Compound & System & Method & Remark & Result \\
\hline
MoO2(HCl)N* dissociation to MoO2N* + HCl* on β-Mo2N(001) (Mo/N termination) & - & rev-vdW-DF2 & this method puts whole depositions too far uphill & reaction energy (each species adsorbed separately) -0.15 eV \\
the reaction SiH2OH* → SiHOH* + H* on Ru(0001) & - & r2SCAN+rVV10//rev-vdW-DF2 & not checked against measurements; a bond is so stretched that an adsorbate may be little more than its pieces & reaction energy (each species adsorbed separately) -0.34 eV \\
surface reaction CH3CH2CH2CH3_ads → CH3CH2CH2CH2_ads + H_ads on RhAl(110), Al/Rh termination & - & rev-vdW-DF2 & not checked against measurements & reaction energy (each species adsorbed separately) 0.29 eV \\
N2H4* + Cl* → NH2NH* + HCl* on Rh(111) & - & rev-vdW-DF2 & not checked against measurements & reaction energy (each species adsorbed separately) 1.12 eV \\
reaction Co(iPr-amd)* → Co(CH3CH(CH2)NC(CH3)NCH(CH3)CH3)* + H* on Co(0001) & iPr-amd: N,N'-diisopropylacetamidinate & r2SCAN+rVV10//rev-vdW-DF2 & this method puts whole depositions too far uphill; its magnetic state may differ from rev-vdW-DF2's & reaction energy (each species adsorbed separately) -0.21 eV \\
decomposition of surface-bound CHCHCHCCH to surface-bound CHCCHCHC and hydrogen adatom on Cu(111) & - & rev-vdW-DF2 & not checked against measurements & reaction energy (each species adsorbed separately) 0.46 eV \\
hydroxylated α-cristobalite SiO2(101) with 4.9 single silanols per nm² & etch step (*NH)(*O)2SiF + H(g) → (*O)2SiHF + *NH• (H• breaking the Si-N back bond, from the Si side; NH in place of one of the site's O neighbours), 1.63 nm² cell & r2SCAN+rVV10 & not checked against measurements; the product is barely a minimum & reaction energy (from the separated reactants to the product) 1.51 eV \\
C2H5* + O* → C2H4* + OH* on Mo(321) & - & r2SCAN+rVV10//rev-vdW-DF2 & not checked against measurements & reaction energy (each species adsorbed separately) 0.36 eV \\
decomposition of surface-bound IrF2 to surface-bound IrF and fluorine adatom on Ir(211) & - & optB88-vdW//rev-vdW-DF2 & this method puts whole depositions too far uphill & reaction energy (each species adsorbed separately) -0.79 eV \\
the reaction C2* → 2 C* on Si-terminated C54-TiSi2(111) & - & optB88-vdW//rev-vdW-DF2 & not checked against measurements; the surface itself rearranges & reaction energy (each species adsorbed separately) -0.62 eV \\
amorphous HfO2 with 6.7 OH per nm² & reaction O-H* + Hf(NEtMe)4 → O-Hf(NEtMe)3* + HNEtMe (Hf(NEtMe)4 = tetrakis(ethylmethylamido)hafnium) at a full inhibitor layer of acetylacetone (enol) (bound by Hacac + OH* → C5H7O2* + H2O; 3.3 per nm²), 1.19 nm² cell & HSE06-D3(BJ)//r2SCAN+rVV10 & not checked against measurements; a surface atom is drawn up, over an unknown barrier; one patch of a glass that a learned potential made & reaction energy (from the separated reactants to the adsorbed products) 0.50 eV; reaction energy (from the separated reactants to the separated products) 0.64 eV \\
elementary step SiI3N(CH3)2* + * → SiI2N(CH3)2* + I* on tetragonal MoSi2(112) with Si termination & - & rev-vdW-DF2 & not checked against measurements & reaction energy (each species adsorbed separately) -1.68 eV \\
AlN(0001) with 0.75 ML NH2 + 0.25 ML NH3 on the surface Al atoms & reaction N-H* + MoO2Cl2 → N-MoO2Cl* + HCl, 1.00 nm² cell & HSE06-D3(BJ)//r2SCAN+rVV10 & not checked against measurements; other bonds change too; the adsorbed by-product has given its proton to another atom; the polar slab has an unscreened field & reaction energy (from the separated reactants to the adsorbed products) -1.52 eV; desorption energy of the gaseous product 1.00 eV \\
decomposition of surface-bound HN(CH3)2 to surface-bound CH3NHCH2 and hydrogen adatom on W(110) & - & rev-vdW-DF2 & not checked against measurements & reaction energy (each species adsorbed separately) -0.74 eV \\
a-Ta2O5 (4.7 OH/nm²) & reaction Ru(tmm)(CO)3 → Ru(tmm)(CO)2* + CO (Ru(tmm)(CO)3 = tricarbonyl(trimethylenemethane)ruthenium) at a full inhibitor layer of trimethoxy(propyl)silane (bound by Si(nPr)(OMe)3 + H* → SiC5H13O2* + CH4O; 1.6 per nm²), less one molecule per cell,, 1.27 nm² cell & rev-vdW-DF2//r2SCAN+rVV10 & not checked against measurements; one patch of a glass that a learned potential made; the slab has a lower form & reaction energy (from the separated reactants to the adsorbed products) 0.71 eV; reaction energy (from the separated reactants to the separated products) 0.90 eV \\
the reaction cyclo[CH(SiH3)CHCHCHCH]* → cyclo[CH(SiH2)CHCHCHCH]* + H* on Si-terminated TiSi(210) (axes b < c < a) & - & rev-vdW-DF2 & not checked against measurements & reaction energy (each species adsorbed separately) -0.02 eV \\